Calculated properties

When AlSbTe [Pnma] is calculated with hybrid DFT (HSE06), the complexity factor of the holes in HSE06 is 1.8, the hole mass in HSE06, in the lightest direction is 0.40 mₑ, the hole mass in HSE06, in the heaviest direction is 0.85 mₑ, the least vertical distance from the holes' band to the next, near its edge, in HSE06 is 0.17 eV, the assured complexity factor of the holes in HSE06 is 1.8 and the assured density-of-states mass of the holes in HSE06 is 0.78 mₑ. We ran hybrid DFT (HSE06) on monoclinic ordered ZnSiAs0.5P1.5 [C2] and found that its complexity factor of the holes in HSE06 is 1.1, its hole mass in HSE06, in the lightest direction is 0.27 mₑ, its hole mass in HSE06, in the heaviest direction is 0.78 mₑ, its least vertical distance from the holes' band to the next, near its edge, in HSE06 is 0.06 eV, its assured complexity factor of the holes in HSE06 is 1.1 and its assured density-of-states mass of the holes in HSE06 is 0.46 mₑ. We ran hybrid DFT (HSE06) on CdAsP [I212121] and found that its complexity factor of the holes in HSE06 is 2.0, its hole mass in HSE06, in the lightest direction is 0.36 mₑ, its hole mass in HSE06, in the heaviest direction is 0.83 mₑ, its least vertical distance from the holes' band to the next, near its edge, in HSE06 is 0.51 eV, its assured complexity factor of the holes in HSE06 is 1.0 and its assured density-of-states mass of the holes in HSE06 is 0.27 mₑ. We ran hybrid DFT (HSE06) on CdGaPS [R3m] and found that its complexity factor of the holes in HSE06 is 1.2, its hole mass in HSE06, in the lightest direction is 0.42 mₑ, its hole mass in HSE06, in the heaviest direction is 1.61 mₑ, its least vertical distance from the holes' band to the next, near its edge, in HSE06 is 0.06 eV, its assured complexity factor of the holes in HSE06 is 1.2 and its assured density-of-states mass of the holes in HSE06 is 0.65 mₑ. When rhombohedral Al4 As4 Cd1 Se1 [R3m] is calculated with hybrid DFT (HSE06), the complexity factor of the holes in HSE06 is 1.0, the hole mass in HSE06, in the lightest direction is 0.48 mₑ, the hole mass in HSE06, in the heaviest direction is 2.68 mₑ, the least vertical distance from the holes' band to the next, near its edge, in HSE06 is 0.06 eV, the assured complexity factor of the holes in HSE06 is 1.0 and the assured density-of-states mass of the holes in HSE06 is 0.65 mₑ. When InGa7Sb8 [F-43m] is calculated with hybrid DFT (HSE06), the complexity factor of the holes in HSE06 is 1.8, the hole mass in HSE06, in the lightest direction is 0.30 mₑ, the hole mass in HSE06, in the heaviest direction is 0.30 mₑ, the least vertical distance from the holes' band to the next, near its edge, in HSE06 is 0.00 eV, the assured complexity factor of the holes in HSE06 is 1.8 and the assured density-of-states mass of the holes in HSE06 is 0.44 mₑ. When Tl2MgSiSe4 [I-42m] is calculated with hybrid DFT (HSE06), the complexity factor of the holes in HSE06 is 3.0, the hole mass in HSE06, in the lightest direction is 0.40 mₑ, the hole mass in HSE06, in the heaviest direction is 2.85 mₑ, the least vertical distance from the holes' band to the next, near its edge, in HSE06 is 0.57 eV, the assured complexity factor of the holes in HSE06 is 3.0 and the assured density-of-states mass of the holes in HSE06 is 1.18 mₑ. We ran hybrid DFT (HSE06) on AgCdInS3 [Cm] and found that its complexity factor of the holes in HSE06 is 6.5, its hole mass in HSE06, in the lightest direction is 0.31 mₑ, its least vertical distance from the holes' band to the next, near its edge, in HSE06 is 0.34 eV, its assured complexity factor of the holes in HSE06 is 4.9 and its assured density-of-states mass of the holes in HSE06 is 2.03 mₑ. When TlHoS2 [R-3m] is calculated with hybrid DFT (HSE06) (remark: without spin-orbit coupling), the complexity factor of the holes in HSE06 is 1.2, the hole mass in HSE06, in the lightest direction is 0.18 mₑ, the hole mass in HSE06, in the heaviest direction is 0.58 mₑ, the least vertical distance from the holes' band to the next, near its edge, in HSE06 is 1.18 eV, the assured complexity factor of the holes in HSE06 is 1.2 and the assured density-of-states mass of the holes in HSE06 is 0.38 mₑ. When monoclinic ordered AgGaTe1.5S0.5 [C2] is calculated with hybrid DFT (HSE06), the complexity factor of the holes in HSE06 is 0.9, the hole mass in HSE06, in the lightest direction is 0.27 mₑ, the hole mass in HSE06, in the heaviest direction is 0.66 mₑ, the least vertical distance from the holes' band to the next, near its edge, in HSE06 is 0.11 eV, the assured complexity factor of the holes in HSE06 is 0.9 and the assured density-of-states mass of the holes in HSE06 is 0.41 mₑ. We ran hybrid DFT (HSE06) on tetragonal ordered Cd0.5Zn0.5Te [I-42d] and found that its complexity factor of the holes in HSE06 is 1.6, its hole mass in HSE06, in the lightest direction is 0.50 mₑ, its hole mass in HSE06, in the heaviest direction is 0.51 mₑ, its least vertical distance from the holes' band to the next, near its edge, in HSE06 is 0.01 eV, its assured complexity factor of the holes in HSE06 is 1.6 and its assured density-of-states mass of the holes in HSE06 is 0.70 mₑ. We ran hybrid DFT (HSE06) on tetragonal Be1 S4 Zn3 [I-42m] and found that its complexity factor of the holes in HSE06 is 1.5, its hole mass in HSE06, in the lightest direction is 0.81 mₑ, its hole mass in HSE06, in the heaviest direction is 0.90 mₑ, its least vertical distance from the holes' band to the next, near its edge, in HSE06 is 0.03 eV, its assured complexity factor of the holes in HSE06 is 1.5 and its assured density-of-states mass of the holes in HSE06 is 1.09 mₑ. We ran hybrid DFT (HSE06) on tetragonal Cd1 Sn1 Te4 Tl2 [I-42m] and found that its complexity factor of the holes in HSE06 is 1.4, its hole mass in HSE06, in the lightest direction is 0.29 mₑ, its hole mass in HSE06, in the heaviest direction is 1.51 mₑ, its least vertical distance from the holes' band to the next, near its edge, in HSE06 is 0.59 eV, its assured complexity factor of the holes in HSE06 is 1.4 and its assured density-of-states mass of the holes in HSE06 is 0.50 mₑ. When tetragonal ordered Mg0.5Hg0.5SnP2 [I-4] is calculated with hybrid DFT (HSE06), the complexity factor of the holes in HSE06 is 1.6, the hole mass in HSE06, in the lightest direction is 0.59 mₑ, the hole mass in HSE06, in the heaviest direction is 0.63 mₑ, the least vertical distance from the holes' band to the next, near its edge, in HSE06 is 0.02 eV, the assured complexity factor of the holes in HSE06 is 1.6 and the assured density-of-states mass of the holes in HSE06 is 0.83 mₑ. We ran hybrid DFT (HSE06) on tetragonal ordered Mg0.25Hg0.25Cd0.5Se [I-42m] and found that its complexity factor of the holes in HSE06 is 1.6, its hole mass in HSE06, in the lightest direction is 0.79 mₑ, its hole mass in HSE06, in the heaviest direction is 0.81 mₑ, its least vertical distance from the holes' band to the next, near its edge, in HSE06 is 0.01 eV, its assured complexity factor of the holes in HSE06 is 1.6 and its assured density-of-states mass of the holes in HSE06 is 1.11 mₑ. We ran hybrid DFT (HSE06) on InAlP2 [P-4m2] and found that its complexity factor of the holes in HSE06 is 1.2, its hole mass in HSE06, in the lightest direction is 0.48 mₑ, its hole mass in HSE06, in the heaviest direction is 0.58 mₑ, its least vertical distance from the holes' band to the next, near its edge, in HSE06 is 0.05 eV, its assured complexity factor of the holes in HSE06 is 1.2 and its assured density-of-states mass of the holes in HSE06 is 0.59 mₑ. We ran hybrid DFT (HSE06) on MgBeSn2P4 [I-4] and found that its complexity factor of the holes in HSE06 is 1.3, its hole mass in HSE06, in the lightest direction is 0.51 mₑ, its hole mass in HSE06, in the heaviest direction is 0.63 mₑ, its least vertical distance from the holes' band to the next, near its edge, in HSE06 is 0.05 eV, its assured complexity factor of the holes in HSE06 is 1.3 and its assured density-of-states mass of the holes in HSE06 is 0.65 mₑ. We ran hybrid DFT (HSE06) on defect chalcopyrite CdIn2Se4 [I-4] and found that its complexity factor of the holes in HSE06 is 0.8, its hole mass in HSE06, in the lightest direction is 0.65 mₑ, its hole mass in HSE06, in the heaviest direction is 0.91 mₑ, its least vertical distance from the holes' band to the next, near its edge, in HSE06 is 0.07 eV, its assured complexity factor of the holes in HSE06 is 0.8 and its assured density-of-states mass of the holes in HSE06 is 0.61 mₑ. When CuGa2AsSe2 [I-4m2] is calculated with hybrid DFT (HSE06), the complexity factor of the holes in HSE06 is 0.8, the hole mass in HSE06, in the lightest direction is 0.52 mₑ, the hole mass in HSE06, in the heaviest direction is 0.70 mₑ, the least vertical distance from the holes' band to the next, near its edge, in HSE06 is 0.06 eV, the assured complexity factor of the holes in HSE06 is 0.8 and the assured density-of-states mass of the holes in HSE06 is 0.49 mₑ. We ran hybrid DFT (HSE06) on orthorhombic As3 In5 Se3 [Pmm2] and found that its complexity factor of the holes in HSE06 is 1.8, its hole mass in HSE06, in the lightest direction is 0.43 mₑ, its least vertical distance from the holes' band to the next, near its edge, in HSE06 is 0.11 eV, its assured complexity factor of the holes in HSE06 is 1.8 and its assured density-of-states mass of the holes in HSE06 is 1.67 mₑ. When orthorhombic ordered CdTe0.25Se0.75 [Pmm2] is calculated with hybrid DFT (HSE06), the complexity factor of the holes in HSE06 is 1.3, the hole mass in HSE06, in the lightest direction is 0.20 mₑ, the hole mass in HSE06, in the heaviest direction is 2.26 mₑ, the least vertical distance from the holes' band to the next, near its edge, in HSE06 is 0.09 eV, the assured complexity factor of the holes in HSE06 is 1.3 and the assured density-of-states mass of the holes in HSE06 is 0.56 mₑ. We ran hybrid DFT (HSE06) on monoclinic ordered BeSnAs1.5P0.5 [C2] and found that its complexity factor of the holes in HSE06 is 0.9, its hole mass in HSE06, in the lightest direction is 0.21 mₑ, its hole mass in HSE06, in the heaviest direction is 0.65 mₑ, its least vertical distance from the holes' band to the next, near its edge, in HSE06 is 0.11 eV, its assured complexity factor of the holes in HSE06 is 0.9 and its assured density-of-states mass of the holes in HSE06 is 0.29 mₑ. We ran hybrid DFT (HSE06) on monoclinic Cu2 Se2 Sn1 Te2 Zn1 [C2] and found that its complexity factor of the holes in HSE06 is 1.0, its hole mass in HSE06, in the lightest direction is 0.34 mₑ, its hole mass in HSE06, in the heaviest direction is 0.83 mₑ, its least vertical distance from the holes' band to the next, near its edge, in HSE06 is 0.05 eV, its assured complexity factor of the holes in HSE06 is 1.0 and its assured density-of-states mass of the holes in HSE06 is 0.50 mₑ. We ran hybrid DFT (HSE06) on orthorhombic Se3 Sr1 Zr1 [Pnma] and found that its complexity factor of the holes in HSE06 is 1.1, its hole mass in HSE06, in the lightest direction is 0.26 mₑ, its hole mass in HSE06, in the heaviest direction is 1.09 mₑ, its least vertical distance from the holes' band to the next, near its edge, in HSE06 is 0.13 eV, its assured complexity factor of the holes in HSE06 is 1.1 and its assured density-of-states mass of the holes in HSE06 is 0.43 mₑ.